Computed values

missing O atom with H added, near the boundary of amorphous HfO$_2$ on amorphous InGaZn$_4$O$_7$, 0.2 Å deep in a-HfO$_2$, measured from interface 1; HISS (remark: one site in one model; one charge is only metastable; the passivant doesn't stay bonded at the defect; includes a wider rearrangement of the stack; the same calculation in HSE06 missed its lab check); +3/+1 trap level above the valence band edge of amorphous InGaZn$_4$O$_7$: 4.01 eV
O-deficient site (V_O) with 2 H added, close to the a-Al$_2$O$_3$/a-InGaZn$_4$O$_7$ interface, 0.2 Å deep in a-Al$_2$O$_3$, measured from interface 1; TASK (remark: one site in one model; one charge is only metastable; its depth differs with its charge; the same calculation in HSE06 missed its lab check); +2/+1 trap level above the valence band edge of amorphous InGaZn$_4$O$_7$: 4.12 eV